Formula; Symmetry; Case; Method; Result
Pb2CoTaO6; Fm-3m; no spin; r²SCAN+U; density 10.38 g/cm³
Ni2Al2Ge; #164; -; r2SCAN; "density 6.00 g/cm³; cohesive energy 4.54 eV/atom; states at Fermi level 0.244 per eV per atom"
CsMg2SbH2; #164; -; r²SCAN+rVV10; "density 3.18 g/cm³; cohesive energy 2.40 eV/atom"
Hg4(OH)Cl3; #6; -; r²SCAN+D4; "density 7.22 g/cm³; energy above competing phases 17 meV/atom"
Zr4ON3; Pm-3m; -; r2SCAN; "density 7.30 g/cm³; cohesive energy 7.07 eV/atom; states at Fermi level 0.36 per eV per atom"
Sr2ScTaO6; #87; -; r2SCAN; "density 6.30 g/cm³; energy above competing phases -73 meV/atom; cohesive energy 6.76 eV/atom"
LaAu2Cd3; #191; -; r2SCAN; "density 10.61 g/cm³; energy above competing phases 32 meV/atom; cohesive energy 2.82 eV/atom; states at Fermi level 0.54 per eV per atom"
LiLaSiS4; I-4; -; r²SCAN+rVV10; "density 3.32 g/cm³; cohesive energy 4.89 eV/atom"